formula, symmetry, system, functional, result
ScNi₂Si₂, I4/mmm, in the unit cell of EuNi₂Si₂, DFT-PBEsol, mean NN distance 2.463 Å; average Sc-site bond length (16 nearest neighbors) 3.085 Å
Al₄NP₃, Amm2, "ε_biax = +1.5% in the (001) plane, all other strains zero", DFT-PBEsol, mean NN distance 2.162 Å; minimum first-shell coordination distance d_min of N 1.985 Å; maximum distance from N to its first-shell neighbors 2.144 Å
CaLaCu, Cmcm, in the unit cell of CaLaNi, DFT-r2SCAN, mean NN distance 3.007 Å; average Cu-site bond length (9 nearest neighbors) 2.974 Å
ZnHfO₃, R3c, in the unit cell of ZnTiO₃, DFT-r2SCAN, mean NN distance 1.939 Å; average Hf-site bond length (3 nearest neighbors) 1.978 Å